DFT results

| formula | case | method | remark | reaction energy (each species adsorbed separately) [eV] |
|---|---|---|---|---|
| reaction Ru(cymene)* → Ru(cyclo[C(CH(CH3)2)CHCHC(CH2)CHCH])* + H* on Ru(0001) | cymene: p-cymene | rev-vdW-DF2 | this method puts whole depositions too far uphill | -0.49 |
| CH₂CH(CH₂)O* → CH₂CHCH₂* + O* on Mo(110) | - | rev-vdW-DF2 | not checked against measurements | -1.93 |